Simulation summary

| formula | symmetry | case | functional | remark | typical distance from Pt to the nearest Pt [Å] | typical distance from Pt to the nearest Al [Å] | typical distance from Al to the nearest Al [Å] |
|---|---|---|---|---|---|---|---|
| Pt-Al compound Pt₂Al₃ | P3̄m1, #164 | anti-site disordering, long-range order parameter 0.00, where 1 is ordered and 0 random | PBEsol | the lattice partly rebuilt itself on relaxing; a cell changed shape, which a film might not allow; not fully relaxed | 2.80 | 2.47 | 2.72 |